Calculated properties

[DFT (PBEsol)] Mo cluster of 4 atoms on θ-TaN(0001) with the next N layer fully replaced by NH, most favorable lying-down configuration (remark: an idealized termination): shortest Mo-Mo distance within the cluster = 2.14 Å, shortest distance to a surface H atom = 2.09 Å, net Bader charge on the cluster = 1.59 e, net Hirshfeld spin moment on the cluster = 0.5 μB, adhesion energy against the free cluster frozen in this shape (positive if bound) = 3.68 eV
[r2SCAN+rVV10] adsorbed Mo cluster of size n = 5 on an isolated MoS₂ monolayer with a 1/16 fraction of S vacancies in its top S plane, lowest-energy 3D or upright configuration: shortest Mo-Mo distance within the cluster = 2.20 Å, shortest distance to a surface S atom = 2.35 Å, net Bader charge on the cluster = 1.40 e, net Hirshfeld spin moment on the cluster = 0.0 μB, adhesion energy against the free cluster frozen in this shape (positive if bound) = 8.21 eV
[r2SCAN+rVV10] 3-atom Mo cluster on Ru(0001), with a full layer of H in fcc hollows, putative ground state, reactive adsorption included (remark: it reacts with the surface, and a lower structure may well be missing): shortest Mo-Mo distance within the cluster = 2.42 Å, shortest distance to a surface H atom = 1.87 Å, net Bader charge on the cluster = 2.56 e, net Hirshfeld spin moment on the cluster = 0.0 μB, adhesion energy against the free cluster frozen in this shape (positive if bound) = 11.61 eV
[r2SCAN+rVV10] a 5-atom Mo cluster on Cu(100), lowest heaped or upright form: shortest Mo-Mo distance within the cluster = 2.42 Å, shortest distance to a surface Cu atom = 2.60 Å, net Bader charge on the cluster = 1.08 e, net Hirshfeld spin moment on the cluster = 0.0 μB, adhesion energy against the free cluster frozen in this shape (positive if bound) = 10.84 eV